DFT results

Within DFT (r2SCAN), an O atom (bonded to 1 In and 2 Ga; 3.19 Å from the defect) at an O vacancy holding one H (charge +1; as H on metal; the missing O was bonded to 2 In and 2 Zn; nearest metals In at 2.0 Å, Zn at 2.2 Å, Zn at 2.2 Å, In at 2.6 Å and Zn at 3.2 Å) in amorphous InGaZnO4 (a-InGaZnO4) (remark: such values missed their lab check; a learned potential made the glass; the sign means little, as η is near 1) is found to have an oxygen-17 quadrupolar coupling C_Q of 4.77 MHz and an EFG asymmetry parameter η of 0.98.